compound, space group, theory, remark, result
BaYbPBr, R3m, HSEsol, 4f levels left out, theoretical lowest direct bandgap 2.096 eV
Ti2NbCo4Al5, Pm, DFT (PBEsol), -, density 5.781 g/cm3; average distance from each atom to its closest neighbor 2.535 Å; length of lattice vector a 5.383 Å; lattice parameter b 3.676 Å; unit cell dimension c 8.542 Å; lattice angle β of the conventional cell 108.1 deg